r²SCAN+rVV10 predicts that the band of the rock of CH3 bonded to N (mixed with the rock of CH3 bonded to C; the lower in wavenumber of 2 such; 4 modes per cell) at the reacting site after the step O-H* + Hf(NEtMe)4 → O-Hf(NEtMe)3* + HNEtMe on Si(100)-(2×1), with one OH and one H on each dimer, and every OH on the same side of the row (1.2 nm² cell) (remark: the product may have lower forms) has an intensity-weighted harmonic frequency ΣI_iω_i/ΣI_i of 1131 cm^-1 and a harmonic freq. (deuterated, H → D) of 888 cm^-1. rev-vdW-DF2 predicts that the band of the twist of SiH2 bonded to two Si (mixed with the wag of SiH2 bonded to two Si; one mode per cell) at the reacting site after the step Si2H6(g) → Si2H5* + H* (at the two atoms of one dimer (bare Si and bare Si)) on clean Si0.75Ge0.25(001)-2×1 (cell area 2.4 nm²) (remark: the product may have lower forms) has a harmonic vibrational wavenumber ν̃ of 632 cm^-1.